NbLaCa₂O₆ (space group R3) by r²SCAN => position of the strongest infrared absorption band 332 1/cm, IR intensity of the most intense mode 2957 km/mol, ΣI_IR 11586 km/mol, highest LO frequency of the IR-active modes 728 1/cm
Sn₂Tm₂O₇ (space group Fd-3m) by r²SCAN => position of the strongest infrared absorption band 343 1/cm, IR intensity of the most intense mode 3829 km/mol, ΣI_IR 8032 km/mol, highest LO frequency of the IR-active modes 711 1/cm
SrTi2O5 (space group C2) by r²SCAN => position of the strongest infrared absorption band 279 1/cm, IR intensity of the most intense mode 1364 km/mol, ΣI_IR 11672 km/mol, highest LO frequency of the IR-active modes 878 1/cm
GaNi₂SbO₆ (space group R3) by r2SCAN+U and HSE06 => position of the strongest infrared absorption band 427 1/cm, IR intensity of the most intense mode 1284 km/mol, ΣI_IR 6274 km/mol, highest LO frequency of the IR-active modes 718 1/cm
RbNa2BO3 (space group Pmmn) by r²SCAN => position of the strongest infrared absorption band 1148 1/cm, IR intensity of the most intense mode 1060 km/mol, ΣI_IR 3014 km/mol, highest LO frequency of the IR-active modes 1328 1/cm
Dy2GeO5 (space group C2/c) by r²SCAN => position of the strongest infrared absorption band 529 1/cm, IR intensity of the most intense mode 603 km/mol, ΣI_IR 5593 km/mol, highest LO frequency of the IR-active modes 864 1/cm
CaNi₃C₄O₁₂ (space group R32) by r2SCAN+U and HSE06 => position of the strongest infrared absorption band 1411 1/cm, IR intensity of the most intense mode 8091 km/mol, ΣI_IR 15921 km/mol, highest LO frequency of the IR-active modes 1614 1/cm
SrCuO2(O2) (space group P-1) by r2SCAN and HSE06 => position of the strongest infrared absorption band 669 1/cm, IR intensity of the most intense mode 514 km/mol, ΣI_IR 1778 km/mol, highest LO frequency of the IR-active modes 1137 1/cm